Formula, Space group, Theory, Result, experimental value
BaAg2TiS4, I-42m, r²SCAN+rVV10, ρ 4.64 g/cm³; energy relative to competing phases 26 meV per atom; cohesive energy of the solid 4.47 eV atom⁻¹, -
Hf4H3, R-3m, r²SCAN, ρ 12.39 g/cm³; energy relative to competing phases 44 meV per atom; cohesive energy of the solid 4.97 eV atom⁻¹; DOS(E_F) 0.34 per eV per atom, -
calcium niobium oxynitride (CaNbO2N), Cc, r²SCAN+rVV10, ρ 4.73 g/cm³; cohesive energy of the solid 6.47 eV atom⁻¹, -
Li2BaAgCuSe3, Cmcm, r²SCAN, ρ 5.09 g/cm³; cohesive energy of the solid 3.59 eV atom⁻¹, -
PbLaO2Cl, P4/mmm, r²SCAN, ρ 6.43 g/cm³; cohesive energy of the solid 5.24 eV atom⁻¹, -
TlZrTe3, Pmmn, r²SCAN+rVV10, ρ 7.53 g/cm³; energy relative to competing phases 75 meV per atom; cohesive energy of the solid 3.86 eV atom⁻¹; DOS(E_F) 0.28 per eV per atom, -
NbOF3, Cmcm, r²SCAN+rVV10, ρ 4.30 g/cm³; cohesive energy of the solid 5.75 eV atom⁻¹, -
scheelite yttrium(III) phosphate, -, r²SCAN, ρ 4.70 g/cm³; energy relative to competing phases 67 meV per atom; cohesive energy of the solid 6.38 eV atom⁻¹, "YPO4 (xenotime (zircon type), I41/amd): density 4.307 g/cm³ (299 K, X-ray diffraction)"
SrPd5P3, Cmcm, r²SCAN, ρ 7.73 g/cm³; energy relative to competing phases 25 meV per atom; cohesive energy of the solid 4.32 eV atom⁻¹; DOS(E_F) 0.35 per eV per atom, -
Tl3NbS4, I-43m, r²SCAN, ρ 6.00 g/cm³; energy relative to competing phases -54 meV per atom; cohesive energy of the solid 3.86 eV atom⁻¹, -
CsBiZr2O6, P4/mmm, GGA-PBE, ρ 5.50 g/cm³; energy relative to competing phases 86 meV per atom; cohesive energy of the solid 5.93 eV atom⁻¹, -
Ag3Sn2Sb, P6_3/mmc, r²SCAN, ρ 8.08 g/cm³; energy relative to competing phases 108 meV per atom; cohesive energy of the solid 2.84 eV atom⁻¹; DOS(E_F) 0.44 per eV per atom, -